Task: estimate the PBEsol at r2SCAN's lattice result for Ge on Si's site next to interstitial F in diamond cubic Si (Fd-3m) (charge +1, C1 but nearly Cs symmetry, local vibrational mode: the only one, an asymmetric Si-F-Si stretch).
Answer: ω_harm (64-site cell, 1 k-point) 560 1/cm

Task: estimate the r2SCAN+rVV10 result for a freestanding (010)-oriented monoclinic Hf₀.₅Zr₀.₅O₂ (P21/c) thin film with a thickness of 6 cation layers (alternating Hf/Zr planes, 2 extra O in peroxide form per face per 27 Å² cell) (remark: not checked against measurements).
Answer: vertical distance from cation layer 1 to cation layer 2, counted from the surface and averaged over the upper and lower faces 2.361 Å, vertical distance from cation layer 2 to cation layer 3, counted from the surface and averaged over the upper and lower faces 2.647 Å and vertical distance from cation layer 3 to cation layer 4, counted from the surface and averaged over the upper and lower faces 2.587 Å

Task: estimate the detailed balance with unit sticking on r2SCAN+rVV10//rev-vdW-DF2 result for MoCl₅ bound to the silicon-terminated (10-11) face of hexagonal-phase MoSi₂ (remark: the same calculation in rev-vdW-DF2 missed its lab check on binding energies; the surface itself rearranges).
Answer: log10(k_des/s⁻¹) at 200 °C -17.2, log10(k_des/s⁻¹) at 300 °C -10.9 and log10(k_des/s⁻¹) at 400 °C -6.6

Q: What does binary-encounter-Bethe (BEB) theory on Hartree-Fock orbitals with an ωB97M-V threshold give for gaseous AlMe2(NMe3) (name: dimethyl(trimethylamine)aluminium) (remark: not checked against measurements)?
A: The Maxwellian-averaged ionization rate coefficient at an electron temperature of 2 eV is 2.6e-15 m³/s, the Maxwellian-averaged ionization rate coefficient at an electron temperature of 3 eV is 1e-14 m³/s, the Maxwellian-averaged ionization rate coefficient at an electron temperature of 5 eV is 4e-14 m³/s and the Maxwellian-averaged ionization rate coefficient at an electron temperature of 10 eV is 1.6e-13 m³/s.

Q: What does rev-vdW-DF2//r2SCAN+rVV10 give for initially bare amorphous HfO2, after replacing 0.8 O per nm² by 2 F each (1.20 nm² cell) (remark: one patch of a glass that a learned potential made)?
A: The modification-induced vacuum level shift, measured against the potential deep inside the slab is 0.28 eV.

Task: estimate the rev-vdW-DF2 result for B2(ads) → 2 B(ads) on Ir(211) (remark: not checked against measurements).
Answer: ΔE_rxn (species adsorbed separately) -1.21 eV

Q: What does ωB97X-D3(BJ) give for the transition state of the gas-phase oxidative addition Rh(C2H4)(acac) + SiH2Cl2 → Rh(SiH2Cl)(C2H4)(acac)Cl (singlet path; acac: acetylacetonate)?
A: The magnitude of ν_imag is 30 1/cm and the Hirshfeld charge of the first reactant fragment is 0.07 e.

Q: What does HSE06 ΔSCF give for a Si atom (bonded to 3 N at 1.79 to 1.97 Å; 0.0 Å from the defect's centre; 2.5 Å into the amorphous Si3N4 from the interface) at a Si dangling bond (backed by three N) (charge -1; 2.5 Å into the amorphous Si3N4 from the interface) in a stack of SiO₂ over Si₃N₄ (model #2) (remark: atoms' shifts narrowly missed their lab check; one small model of the interface; the frozen core made Si's shifts 12% too large in test molecules)?
A: The Si 2p binding energy shift with respect to the same atom without the defect is -2.21 eV.

Q: What does HSE06 hybrid DFT give for antimony on the zirconium site in monoclinic ZrO₂ (charge 0, spin 1/2, about C1 symmetry, nucleus: O with 3 Zr at 2.16 to 2.28 Å and 1 Sb at 2.23 Å, 2.23 Å from the atom with the most spin) (remark: this charge is never the stable one)?
A: The PAW-sphere p spin population of the atom is 0.071 electrons.

Task: estimate the r2SCAN meta-GGA result for an O atom (bonded to 2 Ga and 1 Zn; 2.69 Å from the defect) at an O vacancy (charge +2; the missing O was bonded to 1 Ga and 2 Zn; nearest metals Zn at 2.1 Å, Zn at 3.1 Å, Zn at 3.3 Å, Zn at 3.4 Å and In at 3.4 Å) in amorphous InGaZnO₄ with a low mass density of 5.24 g cm⁻³ (remark: not checked against measurements; a learned potential made the glass; includes a lasting rearrangement of the glass; without the cell's charged background, about 0.2 eV higher per unit of positive charge; with the core hole its sign may differ).
Answer: O 1s binding energy shift in the initial-state approximation, relative to the O mean in the pristine film 0.24 eV and O 1s binding energy shift in the initial-state approximation, relative to the same atom without the defect 0.18 eV

Task: estimate the PBE0-D3(BJ) result for the gas-phase reaction La(NiPr2)3 → LaH(NiPr2)2 + iPrN=CMe2.
Answer: imaginary frequency of the transition state (absolute value) 234 1/cm, TS C-H bond distance (cleaving bond) 2.153 Å, TS La-N bond distance (cleaving bond) 2.576 Å and La-H distance of the forming bond at the TS 2.225 Å

Task: estimate the r2SCAN meta-GGA result for the 180° domain wall parallel to (10-10) in ZnO (wurtzite, P6_3mc) (IDB* (zigzag) inversion domain wall, biaxial strain -1% normal to the polar axis) (remark: not checked against measurements).
Answer: EDW 178.5 mJ/m², ΔE‡ for a one-step displacement of the whole domain wall, per wall area 268.1 mJ/m² and domain-to-domain polarization change, ΔP 178.0 μC/cm²

Q: What does LAK with a full core hole on r2SCAN geometries give for an O atom (of a hydroxyl; neighbours Ga at 1.91 Å (which has 4 O), In at 2.22 Å (6 O), In at 2.27 Å (6 O); H at 0.994 Å; 0.99 Å from the defect) at interstitial H (charge +1; as a hydroxyl; nearest metals Ga at 2.3 Å, In at 2.6 Å, In at 2.8 Å, In at 3.0 Å and In at 3.0 Å) in amorphous indium-gallium oxide (3:1 In:Ga) (broadening = 1 eV, energy calibrated to expt. ZnO peak) (remark: not checked against measurements; a learned potential made the glass)?
A: The absolute height of the 1st of 2 peaks in the oxygen K-edge absorption spectrum is 1.11 Mb and the O K-edge XAS peak cross-section (peak 2 of 2) is 1.52 Mb.

Q: What does r2SCAN meta-GGA give for wurtzite GaN co-doped with Mg (8.33% of cation sites) and Ge (8.33% of cation sites) (cell and ions relaxed to zero stress, single Ga₄₀Mg₄Ge₄N₄₈ SQS cell) (remark: not checked against measurements)?
A: The piezoelectrically stiffened longitudinal sound velocity along the c axis is 8.04 km s⁻¹.

Q: What does r2SCAN+rVV10 give for the reaction Si-O + HCl → Si-Cl + H-O of one molecule with one Si-O bond in amorphous-phase SiO₂ (one scissile bond of 1.62 Å selected for a low-lying transition state, with 4 O around the target Si and 2 Si around the leaving O, whose other bond is at 128° to it) (remark: a learned potential made the glass)?
A: The zero-point energy correction to the pre-reaction complex energy (relative to the free gas and the empty glass) is 0.03 eV and the zero-point energy correction to the reaction energy (relative to the free gas and the empty glass) is 0.15 eV.

Q: What does rev-vdW-DF2 on r2SCAN+rVV10 geometries give for one H2 molecule in amorphous Ta2O5 (at one cell's bottleneck, in a ring of 6 Ta and 6 O atoms, centred 1.74 Å from the nearest atom of the undisturbed glass, closest contact H to O 2.11 Å) (remark: not checked against measurements; a learned potential made the glass; bonds of the glass change)?
A: The Ea for permeation (highest transition state on the easiest route through the glass vs. the free gas) is 1.43 eV and the percolation barrier for diffusion through the glass, measured from the deepest site is 1.61 eV.